DFT results

r2SCAN+rVV10 run on Y4AsTeSe2 (P2/m) finished: V_zz(As) = -0.59 ×10²¹ V/m², As quadrupolar asymmetry parameter η_Q = 0.41, unsigned quadrupole coupling constant (QCC) of As = 4.46 MHz, highest nuclear quadrupole resonance frequency of arsenic = 2.29 MHz, V_zz(Te) = 2.44 ×10²¹ V/m², Te quadrupolar asymmetry parameter η_Q = 0.09
r2SCAN+rVV10 run on triclinic LiNb2OTe4Cl10 (P1, no. 1) finished: number of electrons in occupied 4d states per Nb atom = 2.9, barycentre of the filled part of the Nb 4d band referenced to the Fermi energy = -5.48 eV, number of electrons in occupied 2p states per O atom = 4.7, barycentre of the filled part of the O 2p band referenced to the Fermi energy = -5.84 eV, number of electrons in occupied 5s states per Te atom = 1.9, barycentre of the filled part of the Te 5s band referenced to the Fermi energy = -11.59 eV
DFT-r2SCAN run on tetragonal YHfIn (P4/nmm, no. 129) finished: ⟨V_Bader⟩(Y) = 18.5 Å³, ⟨V_Bader⟩(Hf) = 22.6 Å³, ⟨V_Bader⟩(In) = 37.7 Å³
DFT-r2SCAN run on orthorhombic Pd4PtCu3 (Pmma, no. 51) finished: optical absorption per unit volume of a small spherical particle in water between 400 and 700 nm = 17 μm²/μm³, optical absorption per unit volume of a small spherical particle in water between 700 and 1350 nm = 3.4 μm²/μm³
DFT-r2SCAN run on orthorhombic ordered W0.5Mo0.5Ni2 (Pmmm, no. 47) finished: (ρλ)_max (worst transport axis) = 15.9 ×10⁻¹⁶ Ω m²
DFT-r2SCAN run on Ba2Fe2Si2C (C2/m) finished: stiffness matrix element C46 = 4.0 GPa
DFT-r2SCAN run on tetragonal ZrTa2Al4 (I4/mmm, no. 139) finished: formation energy = -0.42 eV/atom
DFT-r2SCAN run on orthorhombic Sc2Ru5P3 (Cmc21, no. 36) finished: N_3d(E_F) of Sc in states/(eV·Sc atom) = 0.40, N_4d(E_F) of Ru in states/(eV·Ru atom) = 0.54, N_3p(E_F) of P in states/(eV·P atom) = 0.13
r2SCAN+rVV10 run on monoclinic Nb2PdSe4S2 (C2/m, no. 12) finished: CIELAB lightness L* = 68, a* value = 0.00, color parameter b* = -1, chroma (C*_ab) = 1
r2SCAN+rVV10 shifted to the HSE06 gap run on triclinic C10H16N4O7Zn (P-1, no. 2) finished: static index of refraction (electronic only) = 1.67, ε_∞ = 2.80, n at 589 nm = 1.70, birefringence in the long-wavelength limit = 0.270, optical anisotropy Δn (589 nm) = 0.299, Abbe number = 29
r2SCAN+U run on Sr4Fe3O10 (I4/mmm) finished: reflectance (λ = 450 nm) = 28 %, reflectance (λ = 550 nm) = 20 %, reflectance (λ = 633 nm) = 18 %, reflectance (λ = 650 nm) = 18 %
DFT-r2SCAN run on monoclinic Sr4Mg3Ga2 (C2/m, no. 12) finished: ε_2^inter(0.5 eV) = 78, ε_2^inter(0.75 eV) = 54, ε_2^inter(1 eV) = 37, ε_2^inter(1.25 eV) = 27, ε_2^inter(1.5 eV) = 19, ε_2^inter(2 eV) = 11